Calculated properties

Crystal  Symmetry  Method  Result
HgGaAlS4  I-4  DFT-r2SCAN  number of electrons in occupied 5d states per Hg atom 9.9; occupied Hg 5d band center relative to the valence band maximum -5.84 eV; number of electrons in occupied 4s states per Ga atom 0.9; occupied Ga 4s band center relative to the valence band maximum -7.31 eV; number of electrons in occupied 4p states per Ga atom 1.7; number of electrons in occupied 3p states per Al atom 1.6
HfCuGe  Pnma  DFT-r2SCAN  number of electrons in occupied 5d states per Hf atom 3.2; occupied Hf 5d band centre relative to EF -2.63 eV; number of electrons in occupied 3d states per Cu atom 9.7; occupied Cu 3d band centre relative to EF -3.93 eV; number of electrons in occupied 4s states per Ge atom 1.3; occupied Ge 4s band centre relative to EF -9.79 eV
FeSb4O12  P1  r²SCAN+U  number of electrons in occupied 3d states per Fe atom 5.7; occupied Fe 3d band center relative to the valence band maximum -5.43 eV; number of electrons in occupied 5s states per Sb atom 0.7; occupied Sb 5s band center relative to the valence band maximum -8.27 eV; number of electrons in occupied 5p states per Sb atom 1.1; occupied Sb 5p band center relative to the valence band maximum -4.85 eV
AsTe  Fm-3m  r²SCAN+rVV10  number of electrons in occupied 4s states per As atom 1.9; occupied As 4s band centre relative to EF -10.81 eV; number of electrons in occupied 4p states per As atom 3.3; occupied As 4p band centre relative to EF -3.57 eV; number of electrons in occupied 5s states per Te atom 1.9; occupied Te 5s band centre relative to EF -11.79 eV
Ca2Pt3Ge  R-3m  DFT-r2SCAN  number of electrons in occupied 5d states per Pt atom 9.2; occupied Pt 5d band centre relative to EF -3.58 eV; number of electrons in occupied 4s states per Ge atom 1.5; occupied Ge 4s band centre relative to EF -9.44 eV; number of electrons in occupied 4p states per Ge atom 3.2; occupied Ge 4p band centre relative to EF -4.07 eV
B2 FeCo  -  DFT-r2SCAN  number of electrons in occupied 3d states per Fe atom 6.6; occupied Fe 3d band centre relative to EF -3.59 eV; number of electrons in occupied 3d states per Co atom 7.8; occupied Co 3d band centre relative to EF -3.01 eV
BaPt3In4  R-3m  DFT-r2SCAN  number of electrons in occupied 5p states per In atom 1.9; occupied In 5p band centre relative to EF -3.42 eV
Rb2SnAsH  P21/m  r²SCAN+rVV10  number of electrons in occupied 4p states per Rb atom 6.0; occupied Rb 4p band center relative to the valence band maximum -12.24 eV; number of electrons in occupied 5s states per Sn atom 1.5; occupied Sn 5s band center relative to the valence band maximum -6.87 eV; number of electrons in occupied 5p states per Sn atom 2.6; number of electrons in occupied 4s states per As atom 1.7